TiTa8 (I4/mmm), (110) surface | the study of adsorption in HSE06 (starting from r2SCAN's structures) | ΔE_O* (HSE06): -2.993 eV
Hf4CN3 (R-3m), (01-18)-oriented surface | the study of adsorption in HSE06 (starting from r2SCAN's structures) | ΔE_O* (HSE06): -1.181 eV
antifluorite Mg2Ge (Fm-3m), (111) surface | the study of adsorption in HSE06 (starting from r2SCAN+rVV10's structures) | ΔE_O* (HSE06): 0.14 eV
BeSiAsP (Cc), (010)-oriented surface | the study of adsorption in HSE06 (starting from r2SCAN's structures) | ΔE_O* (HSE06): 0.20 eV | ΔE_S* (HSE06): -0.13 eV | oxygen adsorption energy minus sulfur adsorption energy with the HSE06 hybrid functional: 0.34 eV
AgIn2AsS2 (Cc), (010)-oriented surface | the study of adsorption in HSE06 (starting from r2SCAN+rVV10's structures) | ΔE_O* (HSE06): 1.90 eV | ΔE_S* (HSE06): 0.39 eV | oxygen adsorption energy minus sulfur adsorption energy with the HSE06 hybrid functional: 1.506 eV
ordered Cd0.5Zn0.5Te (I-42d), (110)-oriented surface | the study of adsorption in HSE06 (starting from r2SCAN+rVV10's structures) | ΔE_O* (HSE06): 2.13 eV | ΔE_S* (HSE06): 0.79 eV | oxygen adsorption energy minus sulfur adsorption energy with the HSE06 hybrid functional: 1.35 eV
Ge2Te2Se (Cmc21), (150)-oriented surface | the study of adsorption in HSE06 (starting from r2SCAN+rVV10's structures) | ΔE_O* (HSE06): 1.31 eV | ΔE_S* (HSE06): 0.36 eV | oxygen adsorption energy minus sulfur adsorption energy with the HSE06 hybrid functional: 0.95 eV
chalcopyrite MgSiAs2, (110)-oriented surface | the study of adsorption in HSE06 (starting from r2SCAN's structures) | ΔE_O* (HSE06): 0.11 eV | ΔE_S* (HSE06): -0.24 eV | oxygen adsorption energy minus sulfur adsorption energy with the HSE06 hybrid functional: 0.35 eV
Sc4N3 (R-3m), (0001)-oriented surface | the study of adsorption in HSE06 (starting from r2SCAN's structures) | ΔE_O* (HSE06): -3.762 eV
La3B6C2N (C2/m), (001) surface | the study of adsorption in HSE06 (starting from r2SCAN's structures) | ΔE_O* (HSE06): -1.955 eV
Ag3AsSe3 (R3c), (11-20)-oriented surface | the study of adsorption in HSE06 (starting from r2SCAN+rVV10's structures) | ΔE_O* (HSE06): 2.09 eV | ΔE_S* (HSE06): 0.71 eV | oxygen adsorption energy minus sulfur adsorption energy with the HSE06 hybrid functional: 1.389 eV
Zr5Si3N (P63/mcm), (11-22)-oriented surface | the study of adsorption in HSE06 (starting from r2SCAN's structures) | ΔE_O* (HSE06): -2.615 eV